Q: What does derived from G0W0 with the Bethe-Salpeter equation (from r2SCAN) give for YH2Br (space group P21/m)?
A: The calculated absolute difference between the optical band gap and 4.4 eV is 0.36 eV.